Simulation summary

monoclinic Sr3Au4As2 in C2/m
functional: r2SCAN+rVV10
Fermi-level DOS projected onto Sr 4d orbitals (per eV per Sr atom): 0.15
Fermi-level DOS projected onto Au 5d orbitals (per eV per Au atom): 0.061
Fermi-level DOS projected onto As 4s orbitals (per eV per As atom): 0.017
Fermi-level DOS projected onto As 4p orbitals (per eV per As atom): 0.26